DFT results

r2SCAN run on hexagonal B4TaZr (P6/mmm, #191), (10-12) facet finished: surface energy = 2.28 J/m2
r2SCAN run on rhombohedral InN3OSn2 (R-3m, #166), (11-20) facet finished: surface energy = 1.39 J/m2
r2SCAN run on NiTi2Te6 (P-3m1), (0001) surface, no spin finished: surface energy = 0.07 J/m2
r2SCAN run on monoclinic ordered In0.8Ga0.2N (P2_1, #4), (001) facet finished: surface energy = 1.59 J/m2
PBEsol run on hexagonal NiSb2Y3Zr3 (P-62m, #189), (11-20) facet, no spin finished: surface energy = 1.23 J/m2
r2SCAN run on hexagonal Hf6RuSb2 (P-62m, #189), (10-10) facet finished: surface energy = 1.57 J/m2
r2SCAN run on orthorhombic Ga3Hf2Lu2N3Ti2 (Cmc2_1, #36), (021) facet finished: surface energy = 1.79 J/m2
r2SCAN run on monoclinic NbV2W7 (P2/m, #10), (012) facet finished: surface energy = 3.50 J/m2
r2SCAN run on orthorhombic ordered Mg0.6Zn0.4InNS (Pmc2_1, #26), (110) facet finished: surface energy = 0.87 J/m2
r2SCAN run on ZrTa2B6 (P6/mmm), (10-12) surface finished: surface energy = 2.50 J/m2
r2SCAN run on tetragonal B2SiTa3W2 (I4cm, #108), (213) facet finished: surface energy = 3.13 J/m2
r2SCAN run on rhombohedral InRh3Sn (R-3m, #166), (01-12) facet finished: surface energy = 1.25 J/m2
r2SCAN run on perovskite SrTaO2N (I4/mcm), (001) surface finished: surface energy = 1.21 J/m2
r2SCAN run on triclinic Ca3Hf3MgO12Zr (P1, #1), (1-10) facet finished: surface energy = 1.36 J/m2
r2SCAN run on tetragonal Be2OsRe3Zr3 (P4_322, #95), (001) facet finished: surface energy = 2.69 J/m2
r2SCAN run on hexagonal AlHf6NiSb (P-6, #174), (11-21) facet, no spin finished: surface energy = 1.89 J/m2
r2SCAN run on hexagonal BCo2Re3Ta3 (P-62m, #189), (30-31) facet finished: surface energy = 3.23 J/m2
r2SCAN run on hexagonal TeZr2 (P-62m, #189), (30-31) facet finished: surface energy = 1.00 J/m2
LDA run on orthorhombic Be2Ni2RuTm (Cmmm, #65), (131) facet, no spin finished: surface energy = 2.47 J/m2
PBEsol run on orthorhombic Ga3Lu2N3Ti4 (Cmcm, #63), (010) facet finished: surface energy = 1.81 J/m2
r2SCAN run on Ti3P (I-4), (231) surface finished: surface energy = 2.22 J/m2
r2SCAN run on Ru4Be3Si (P4/mmm), (211) surface finished: surface energy = 2.65 J/m2
r2SCAN run on C15 ErPt2, (100) facet finished: surface energy = 1.60 J/m2
r2SCAN run on orthorhombic InPdSn (Fmmm, #69), (010) facet finished: surface energy = 0.66 J/m2